First-principles data

| Compound | Symmetry | System | Functional | Result |
|---|---|---|---|---|
| IrRh₂Pt | I4̄m2, no. 119 | - | PBEsol | direction-averaged resistivity scaling figure of merit (ρ0λ) 4.333 10⁻¹⁶ Ω m²; ρλ figure of merit for basal-plane transport 4.104 10⁻¹⁶ Ω m²; Hill-averaged Poisson ratio 0.272; longitudinal sound speed in the polycrystalline material 5.569 km/s; speed of sound (shear waves, polycrystal) 3.115 km/s; θD^el 428.4 K |
| HfIrCu2 | P4/mmm | - | PBEsol | direction-averaged resistivity scaling figure of merit (ρ0λ) 9.889 10⁻¹⁶ Ω m²; ρλ figure of merit for basal-plane transport 7.671 10⁻¹⁶ Ω m²; ρ0 × λ (∥ c) 23.45 10⁻¹⁶ Ω m²; Hill-averaged Poisson ratio 0.357; longitudinal sound speed in the polycrystalline material 4.368 km/s; speed of sound (shear waves, polycrystal) 2.062 km/s |
| MgPt2Ga | I4/mmm | - | PBEsol | direction-averaged resistivity scaling figure of merit (ρ0λ) 12.12 10⁻¹⁶ Ω m²; ρλ figure of merit for basal-plane transport 20.42 10⁻¹⁶ Ω m²; ρ0 × λ (∥ c) 6.685 10⁻¹⁶ Ω m²; Hill-averaged Poisson ratio 0.341; longitudinal sound speed in the polycrystalline material 4.319 km/s; speed of sound (shear waves, polycrystal) 2.123 km/s |
| W₂IrCo | I4/mmm, no. 139 | on the lattice of W2IrRh | PBEsol | direction-averaged resistivity scaling figure of merit (ρ0λ) 8.478 10⁻¹⁶ Ω m²; ρλ figure of merit for basal-plane transport 8.022 10⁻¹⁶ Ω m²; ρ0 × λ (∥ c) 9.568 10⁻¹⁶ Ω m² |
| Ti₂NSb | R3m, no. 160 | - | PBEsol | direction-averaged resistivity scaling figure of merit (ρ0λ) 10.74 10⁻¹⁶ Ω m²; ρλ figure of merit for basal-plane transport 9.506 10⁻¹⁶ Ω m²; ρ0 × λ (∥ c) 14.50 10⁻¹⁶ Ω m²; Hill-averaged Poisson ratio 0.303; longitudinal sound speed in the polycrystalline material 6.110 km/s; speed of sound (shear waves, polycrystal) 3.248 km/s |
| TaNbGe | I4mm, no. 107 | - | PBEsol | direction-averaged resistivity scaling figure of merit (ρ0λ) 12.65 10⁻¹⁶ Ω m²; ρλ figure of merit for basal-plane transport 15.65 10⁻¹⁶ Ω m²; ρ0 × λ (∥ c) 9.148 10⁻¹⁶ Ω m²; Hill-averaged Poisson ratio 0.291; longitudinal sound speed in the polycrystalline material 5.246 km/s; speed of sound (shear waves, polycrystal) 2.849 km/s |
| BaLa2Au | P4mm | - | PBEsol | direction-averaged resistivity scaling figure of merit (ρ0λ) 14.81 10⁻¹⁶ Ω m²; ρλ figure of merit for basal-plane transport 13.88 10⁻¹⁶ Ω m²; ρ0 × λ (∥ c) 17.11 10⁻¹⁶ Ω m²; Hill-averaged Poisson ratio 0.264; longitudinal sound speed in the polycrystalline material 2.516 km/s; speed of sound (shear waves, polycrystal) 1.425 km/s |
| Rh₃Cu | P4/mmm, no. 123 | - | PBEsol | direction-averaged resistivity scaling figure of merit (ρ0λ) 6.132 10⁻¹⁶ Ω m²; ρλ figure of merit for basal-plane transport 5.422 10⁻¹⁶ Ω m²; ρ0 × λ (∥ c) 8.306 10⁻¹⁶ Ω m²; Hill-averaged Poisson ratio 0.282; longitudinal sound speed in the polycrystalline material 5.988 km/s; speed of sound (shear waves, polycrystal) 3.299 km/s |
| TaTi₂CN₂ | Cm, no. 8 | - | PBEsol | direction-averaged resistivity scaling figure of merit (ρ0λ) 11.03 10⁻¹⁶ Ω m²; Hill-averaged Poisson ratio 0.271; longitudinal sound speed in the polycrystalline material 7.518 km/s; speed of sound (shear waves, polycrystal) 4.214 km/s; θD^el 644.0 K |
| MgY2Li | P4mm | - | PBEsol | direction-averaged resistivity scaling figure of merit (ρ0λ) 13.83 10⁻¹⁶ Ω m²; ρλ figure of merit for basal-plane transport 12.05 10⁻¹⁶ Ω m²; ρ0 × λ (∥ c) 19.62 10⁻¹⁶ Ω m²; Hill-averaged Poisson ratio 0.284; longitudinal sound speed in the polycrystalline material 4.162 km/s; speed of sound (shear waves, polycrystal) 2.287 km/s |
| NbRuRhAl | P4mm, no. 99 | - | PBEsol | direction-averaged resistivity scaling figure of merit (ρ0λ) 10.49 10⁻¹⁶ Ω m²; ρλ figure of merit for basal-plane transport 10.03 10⁻¹⁶ Ω m²; ρ0 × λ (∥ c) 11.56 10⁻¹⁶ Ω m²; Hill-averaged Poisson ratio 0.321; longitudinal sound speed in the polycrystalline material 6.127 km/s; speed of sound (shear waves, polycrystal) 3.148 km/s |
| La₂OCl | R3̄m, no. 166 | - | PBEsol | direction-averaged resistivity scaling figure of merit (ρ0λ) 10.86 10⁻¹⁶ Ω m²; ρλ figure of merit for basal-plane transport 10.70 10⁻¹⁶ Ω m²; ρ0 × λ (∥ c) 11.20 10⁻¹⁶ Ω m²; Hill-averaged Poisson ratio 0.290; longitudinal sound speed in the polycrystalline material 4.563 km/s; speed of sound (shear waves, polycrystal) 2.482 km/s |
| Ti2NiAg | P4/mmm | - | PBEsol | direction-averaged resistivity scaling figure of merit (ρ0λ) 6.745 10⁻¹⁶ Ω m²; ρλ figure of merit for basal-plane transport 5.941 10⁻¹⁶ Ω m²; ρ0 × λ (∥ c) 9.248 10⁻¹⁶ Ω m²; Hill-averaged Poisson ratio 0.347; longitudinal sound speed in the polycrystalline material 5.253 km/s; speed of sound (shear waves, polycrystal) 2.541 km/s |
| YTiAg₄ | Cmmm, no. 65 | - | PBEsol | direction-averaged resistivity scaling figure of merit (ρ0λ) 23.60 10⁻¹⁶ Ω m²; Hill-averaged Poisson ratio 0.380; longitudinal sound speed in the polycrystalline material 4.081 km/s; speed of sound (shear waves, polycrystal) 1.795 km/s; θD^el 228.3 K |
| ScZrAuZn | P4mm, no. 99 | - | PBEsol | direction-averaged resistivity scaling figure of merit (ρ0λ) 13.90 10⁻¹⁶ Ω m²; ρλ figure of merit for basal-plane transport 12.47 10⁻¹⁶ Ω m²; ρ0 × λ (∥ c) 18.06 10⁻¹⁶ Ω m²; Hill-averaged Poisson ratio 0.383; longitudinal sound speed in the polycrystalline material 4.109 km/s; speed of sound (shear waves, polycrystal) 1.791 km/s |
| MoGaN₂ | P3m1, no. 156 | - | PBEsol | direction-averaged resistivity scaling figure of merit (ρ0λ) 11.38 10⁻¹⁶ Ω m²; ρλ figure of merit for basal-plane transport 15.18 10⁻¹⁶ Ω m²; ρ0 × λ (∥ c) 7.579 10⁻¹⁶ Ω m²; Hill-averaged Poisson ratio 0.347; longitudinal sound speed in the polycrystalline material 6.765 km/s; speed of sound (shear waves, polycrystal) 3.277 km/s |
| Hf₂NiAu | P4mm, no. 99 | - | PBEsol | direction-averaged resistivity scaling figure of merit (ρ0λ) 13.22 10⁻¹⁶ Ω m²; ρλ figure of merit for basal-plane transport 12.19 10⁻¹⁶ Ω m²; ρ0 × λ (∥ c) 15.92 10⁻¹⁶ Ω m²; Hill-averaged Poisson ratio 0.319; longitudinal sound speed in the polycrystalline material 4.004 km/s; speed of sound (shear waves, polycrystal) 2.064 km/s |
| VAu | P4/nmm, no. 129 | - | r2SCAN | direction-averaged resistivity scaling figure of merit (ρ0λ) 12.49 10⁻¹⁶ Ω m²; ρλ figure of merit for basal-plane transport 9.969 10⁻¹⁶ Ω m²; ρ0 × λ (∥ c) 25.27 10⁻¹⁶ Ω m² |
| Pd2CuAl | I4/mmm | - | PBEsol | direction-averaged resistivity scaling figure of merit (ρ0λ) 10.53 10⁻¹⁶ Ω m²; ρλ figure of merit for basal-plane transport 14.50 10⁻¹⁶ Ω m²; ρ0 × λ (∥ c) 6.807 10⁻¹⁶ Ω m²; Hill-averaged Poisson ratio 0.341; longitudinal sound speed in the polycrystalline material 5.353 km/s; speed of sound (shear waves, polycrystal) 2.629 km/s |
| TiRuPdGa | I4̄m2, no. 119 | - | PBEsol | direction-averaged resistivity scaling figure of merit (ρ0λ) 15.50 10⁻¹⁶ Ω m²; ρλ figure of merit for basal-plane transport 136.4 10⁻¹⁶ Ω m²; ρ0 × λ (∥ c) 5.589 10⁻¹⁶ Ω m²; Hill-averaged Poisson ratio 0.321; longitudinal sound speed in the polycrystalline material 5.785 km/s; speed of sound (shear waves, polycrystal) 2.968 km/s |
| AgCu₂Al | I4̄m2, no. 119 | - | PBEsol | direction-averaged resistivity scaling figure of merit (ρ0λ) 7.742 10⁻¹⁶ Ω m²; ρλ figure of merit for basal-plane transport 7.404 10⁻¹⁶ Ω m²; ρ0 × λ (∥ c) 8.518 10⁻¹⁶ Ω m²; Hill-averaged Poisson ratio 0.396 |
| TiAuAl2 | P4/mmm | - | PBEsol | direction-averaged resistivity scaling figure of merit (ρ0λ) 12.36 10⁻¹⁶ Ω m²; ρλ figure of merit for basal-plane transport 13.61 10⁻¹⁶ Ω m²; ρ0 × λ (∥ c) 10.44 10⁻¹⁶ Ω m²; Hill-averaged Poisson ratio 0.274; longitudinal sound speed in the polycrystalline material 5.403 km/s; speed of sound (shear waves, polycrystal) 3.016 km/s |
| HfTiInAl | P4mm | - | PBEsol | direction-averaged resistivity scaling figure of merit (ρ0λ) 11.08 10⁻¹⁶ Ω m²; ρλ figure of merit for basal-plane transport 8.215 10⁻¹⁶ Ω m²; ρ0 × λ (∥ c) 36.54 10⁻¹⁶ Ω m²; Hill-averaged Poisson ratio 0.265; longitudinal sound speed in the polycrystalline material 4.844 km/s; speed of sound (shear waves, polycrystal) 2.738 km/s |
| TiRhCu₂ | I4/mmm, no. 139 | - | PBEsol | direction-averaged resistivity scaling figure of merit (ρ0λ) 14.15 10⁻¹⁶ Ω m²; ρλ figure of merit for basal-plane transport 11.50 10⁻¹⁶ Ω m²; ρ0 × λ (∥ c) 26.27 10⁻¹⁶ Ω m²; Hill-averaged Poisson ratio 0.342; longitudinal sound speed in the polycrystalline material 5.618 km/s; speed of sound (shear waves, polycrystal) 2.752 km/s |